Calculated properties

1. Ca₂Zr₃O₈ in C2/m: r²SCAN density 4.30 g/cm³, energy above competing phases 59 meV/atom, cohesive energy 6.94 eV/atom
2. Sr₂FeAl₃O₈ in P2₁: r2SCAN, with HSE06's ε∞ largest longitudinal piezoelectric voltage coefficient 118.5 mV m/N, largest coupling of a longitudinal thickness vibration 9.9 %, largest coupling of a shear thickness vibration 5.0 %, largest harvesting figure e31,f²/ε 2.6 GPa
3. LaY₅Cu₄ in P4/m, (201) slab: r²SCAN work function 3.25 eV
4. Ce₅Nb₂O₁₂ in C2/m: the free ion's multiplets free f ion's effective moment at 300 K 2.6 μB
5. CsLiZnO₂ in I4̄m2, (001) slab: r2SCAN+rVV10 (remark: may be polar) surface energy 1.60 J/m²
6. K3AlO3 in C2/m: r²SCAN energy of formation -2.18 eV per atom
7. Fe₂₁O₂₃ in P1: r2SCAN+U volume 10.4 Å³ per atom
8. SrZn(OH)₄·H₂O in P1̄: r2SCAN+rVV10 density 3.15 g/cm³, energy above competing phases 4 meV/atom, cohesive energy 3.99 eV/atom
9. ScInS₃ in Cmc2₁: r²SCAN electronic permittivity 5.93, lowest optical vibration at Γ 46 cm⁻¹, highest vibration at Γ, with the longitudinal shift 402 cm⁻¹, mean frequency of the polar vibrations 218 cm⁻¹
10. TiMoN₂ in Pmmn: r2SCANh volume 9.6 Å³ per atom
11. IST in Immm: Eliashberg theory (on r2SCAN's linear response, with PBEsol's spin-orbit correction) product of λ and the phonons' mean square energy 51.2 meV², logarithmic mean energy of the phonons that couple in r2SCAN, with any correction for spin-orbit coupling 9.6 meV
12. Li8Fe4O11 in P1: r2SCAN+U+rVV10 shear modulus 63 GPa, Young's modulus 157 GPa
13. Ca₂YO₃ in Immm: r²SCAN shear modulus 88 GPa, Young's modulus 217 GPa
14. bismuth diselenide in C2/m: optB86b-vdW volume 27.6 Å³ per atom
15. L21 Ni₂MnSn: r2SCAN+DMFT at 600 K with a fixed double counting resistivity's change with a tenth of the assumed scattering rate 31 %, paramagnet's electronic thermal conductivity at 600 K by DMFT 16.3 W/(m K)
16. AuGaSe2 in Cc: rev-vdW-DF2 density 7.27 g/cm³